First-principles data

transition-state theory on rev-vdW-DF2//r²SCAN+rVV10 run on clean Ge(111)-2×2 with adatoms, reaction SiH2Cl2(g) → SiHCl2* + H* (dissociative adsorption; SiHCl2 goes to the Ge rest atom and H to the Ge adatom) at an adatom and the nearest rest atom (bare Ge and bare Ge), 1.66 nm² cell (remark: r2SCAN+rVV10 missed its lab check on barriers) finished: log10 r (r in s⁻¹ per free site), from the gas phase at 1 Torr and 300 °C = -2.1, log10 r (r in s⁻¹ per free site), from the gas phase at 1 Torr and 400 °C = -1.6, log10 r (r in s⁻¹ per free site), from the gas phase at 1 Torr and 500 °C = -1.2, base-10 logarithm of the rate constant (s⁻¹) at 300 °C, with the adsorbed state as the initial state = 5.8, base-10 logarithm of the rate constant (s⁻¹) at 400 °C, with the adsorbed state as the initial state = 6.6, base-10 logarithm of the rate constant (s⁻¹) at 500 °C, with the adsorbed state as the initial state = 7.2